Calculated properties

PET-OMat-S (machine-learned potential) run on Sc2MnPt9 (I4/mmm) (remark: not the ground state) finished: formation energy = -0.80 eV atom⁻¹
DFT-HSE06 run on Pd4CoY5 (No. 123) (remark: doubtful: it includes the strain energy of another functional's geometry) finished: formation energy = -0.89 eV atom⁻¹
DFT-r2SCAN run on VMgO2 (No. 12) finished: bulk modulus B = 182 GPa
DFT-PBEsol run on Zn3FeMn2 (No. 123) (remark: not the ground state) finished: magnetic moment = 0.38 μ_B/atom
DFT-HSE06 run on AgNi8CuSn2 (P3m1) finished: calculated bandgap = 0.00 eV
DFT-PBEsol run on Mn2HfAsP (No. 129) finished: formation energy = -0.64 eV atom⁻¹
PET-MAD-S 1.6 (machine-learned potential) run on La6PAs5 (No. 12), under +4.5% shear between [001] and [010] finished: ΔE vs. the undeformed cell = 8.375 meV atom⁻¹, shear stress = 2.029 GPa
EAM (force field) run on Ag2PdPtFe6 (No. 99) (remark: doubtful: it relaxed to a cell whose proportions differ from the given one's by over 8%) finished: lowest q = 0 optical phonon frequency ν_opt (minus sign if imaginary) = 49.10 cm^-1
r²SCAN+D3(BJ) run on WNbS2Se2 (No. 6), +1.6% biaxial (001) strain at constant perpendicular cell length finished: ⟨d_NN⟩ = 2.484 Å, smallest first-neighbour distance of sulfur = 2.432 Å, longest S bond length in the first coordination shell = 2.451 Å
N12 run on RhBaSO6 (No. 149), under +1.5% shear between [0001] and [11-20] finished: magnetic moment = 0.11 μ_B/atom
PET-MAD-S 1.6 (machine-learned potential) run on Cu5Ir (No. 155), under biaxial strain of -0.75% in the (10-10) plane finished: V/N = 12.0 Å^3/atom
DFT (LDA) run on PbZn2O3 (Immm) finished: transverse sound velocity v_t of the polycrystalline aggregate = 2.612 km/s, Debye temperature derived from elastic moduli = 380.2 K
GLLB-SC run on Zn3BeS4 (No. 215) finished: calculated bandgap = 4.47 eV
DFT-HSE06 run on Cr2Pd3Pt5 (Pm), spins ferromagnetic (remark: doubtful: the cell isn't fully relaxed) finished: magnetic moment = 0.64 μ_B/atom
rev-vdW-DF2 run on CoPb2O2Cl2 (No. 139) finished: DOS near E_F (about ±0.2 eV) = 0.559 states/eV per atom, spin polarisation of the electronic states near the Fermi level = -82.36 %, largest on-site spin moment = 2.023 Bohr magnetons
PET-OMat-S (machine-learned potential) run on Au3Na2KAsP (No. 8), ordered, space group Cm finished: transverse sound velocity v_t of the polycrystalline aggregate = 1.149 km/s, Debye temperature derived from elastic moduli = 132.5 K